CCSD(T) embedded in RPA+ run on 3C-SiC, migration of the tantalum interstitial, 4+ charge state, unpaired electrons: 1 (remark: this method missed its lab check) finished: activation energy for 3D migration = 2.39 eV